Simulation summary

Crystal & Case & Functional & Remark & Result \\
\hline
gaseous CrI & name: chromium monoiodide & ωB97M-V//ωB97X-D3(BJ) & a ground state's spin is unsure & Cr 4s weight in the excess-electron MO of the relaxed anion 57 %; I 5p weight in the excess-electron MO of the relaxed anion 13 %; Cr 3d weight in the excess-electron MO of the relaxed anion 13 %; excess-electron MO fraction outside the free atoms' occupied AO shells (optimized anion) 15 %; root-mean-square (RMS) radius of the orbital occupied by the extra electron in the geometry-optimized anion 2.4 Å \\
gaseous Cr(PF3) & name: (trifluorophosphine)chromium & ωB97M-V//ωB97X-D3(BJ) & - & Cr 4s weight in the excess-electron MO of the relaxed anion 83 %; P 3p weight in the excess-electron MO of the relaxed anion 6 %; excess-electron MO fraction outside the free atoms' occupied AO shells (optimized anion) 6 %; root-mean-square (RMS) radius of the orbital occupied by the extra electron in the geometry-optimized anion 2.6 Å \\
gaseous Cr(PF3)2 & name: bis(trifluorophosphine)chromium & ωB97M-V//ωB97X-D3(BJ) & - & Cr 4s weight in the excess-electron MO of the relaxed anion 58 %; P 3s weight in the excess-electron MO of the relaxed anion 9 %; Cr 3d weight in the excess-electron MO of the relaxed anion 9 %; P 3p weight in the excess-electron MO of the relaxed anion 8 %; excess-electron MO fraction outside the free atoms' occupied AO shells (optimized anion) 14 %; root-mean-square (RMS) radius of the orbital occupied by the extra electron in the geometry-optimized anion 2.2 Å \\